Simulation summary

Na2LiCa6N3Te3 (C2/m) by DFT (PBEsol) => formation energy from the elements -1.1 eV per atom
Ag7AuIn2Sb (Cm) by MACE-MPA-0 (machine-learned potential) => formation energy from the elements 0.0 eV per atom